Computed values

formula & space group & case & method & remark & result \\
\hline
wolfram & Im$\bar{3}$m & free-standing wire, 0.8 nm across and running along [110],, 14 atoms per repeat & RPBE on rescaled r2SCAN geometries & this method missed its lab check on elements' work functions & work function 3.83 eV \\
V_O near the interface of m-HfO$_{2}$ (001) over amorphous SiO$_{2}$ & - & 2.5 Å into the monoclinic HfO2 from interface 1, at a site bonded to 4 Hf & TASK & one site in one model; the same calculation in HSE06 missed its lab check & transition level above valence band of monoclinic HfO2 (+2/0) 3.35 eV; transition level above valence band of monoclinic HfO2 (0/-1) 4.77 eV; transition level above valence band of monoclinic HfO2 (-1/-2) 5.16 eV \\